Simulation summary

PET-MAD-S 1.6 (machine-learned potential) gives InP(0 0 1) (P42/mnm, tetragonal) (6.2 Å thick) an E_surf of 0.76 J/m^2. Experimentally, InP (F-43m) has a surface energy of 0.86 J/m² (single crystal, (110) face, indentation bend fracture). rSCAN predicts that MgZrRhGa (F-43m) has a real part of the complex refractive index at 193 nm of 1.337 and an extinction coefficient at 193 nm of 2.083. r2SCAN gives Al substituting for Ag in alpha-AgGaO2 (R-3m) (1 in 7) a length of lattice vector a of 2.983 Å, a unit-cell edge length c of 18.58 Å, a mean dopant–neighbour distance over the 2 closest atoms of 1.900 Å and a per-atom volume change ΔV/V0 of -0.299 %. LDA predicts that a sheet of BiSb3S2Te4 (Pm) (2 layers) (remark: doubtful) has an ionisation energy of 4.94 eV. r2SCAN gives S(C) (next to 3 Nb, 1 Ta and 2 Ti) in TaNb4TiC6 (P1, triclinic) (1 out of 18) a density of states within about 0.4 eV of the Fermi energy of 0.325 states/eV per atom. optB86b-vdW gives Bi(Sb) (site 4 of 4) in AlGa5As2Sb4 (Pmm2, orthorhombic) (1 out of 8) (remark: doubtful: it includes the strain energy of another functional's geometry) a substitution energy of 0.52 eV. PBEsol predicts that Zn2HgMgSe4 (I-4, tetragonal) has a formation energy from the elements of -0.68 eV/atom. SOGGA gives neutral V(Sn) (site 1 of 2) in Sn2CdPbTe4 (P2/m, monoclinic) (32 atoms per supercell, pure elements as reference) (remark: doubtful: it includes the strain energy of another functional's geometry) a formation enthalpy of 1.16 eV. PBEsol gives AlAgSiTe4 (I-4, tetragonal) a bulk modulus B0 of 34 GPa. r2SCAN gives Al3GaN3As (Pm, monoclinic) a length of lattice vector a of 5.365 Å, a b of 3.323 Å, a unit-cell edge length c of 5.896 Å, a crystal density of 4.229 g/cm^3, a nearest-neighbor distance averaged over all atoms of 1.963 Å and an average distance between As and its 4 nearest neighbours of 2.308 Å. HSE06 gives Co substituting for Pd in PdSe2 (P21/c) (1 in 12) a calculated energy gap between occupied and unoccupied states of 0.000 eV. rVV10 predicts that Nb substituting for Hf (site 1 of 2) in Hf2Ti2S5Se3 (P3m1) (1 in 8) has a density of states within about 0.4 eV of the Fermi energy of 0.367 states/eV per atom.